Task: estimate the HSE06 + SOC result for Zn0.5Cd0.5S/In0.375Al0.625P on GaAs(110) (remark: this method failed a lab check: barrier for electrons).
Answer: conduction band offset (In<sub>0.375</sub>Al<sub>0.625</sub>P relative to Zn<sub>0.5</sub>Cd<sub>0.5</sub>S) 0.423 eV

Q: What does r2SCAN+rVV10 give for hexagonal Mg(10-10) on a hexagonal GaN(10-10) substrate?
A: The minimum atom–atom distance between film and substrate is 2.01 Å and the interface dipole is -1.22 eV.